near-interface C dangling bond with three Si neighbours in SiO2 on the polar 4H-SiC surfaces, 0.8 Å into the 4H-SiC from interface 2, the C face, (000-1), of 4H-SiC against SiO2, total charge +1, reaction: among the atoms of C-H + H on an anion, a step that breaks O-H and forms C-H by HSE06 (remark: one path at one site in one model; the reactants have a lower arrangement; this method missed its lab check) => energy of the initial state relative to the neutral dangling bond alone, H2 in the gas and a hole at the valence edge of 4H-SiC -2.95 eV